At the DFT (LDA) level, In2Al2PSb3 (R3m) shows an electronic DOS in a window of about ±0.2 eV centered on the Fermi energy of 0.052 states/eV per atom.
According to DFT (r2SCAN), TaRu2Al (No. 123) (+0.75% shear strain between [100] and [001]) has an electronic DOS in a window of about ±0.2 eV centered on the Fermi energy of 0.204 states/eV per atom, an average Fermi velocity of 5.008 10⁵ m/s, a strain energy per atom of 0.310 meV atom⁻¹ and a shear stress of 0.899 GPa.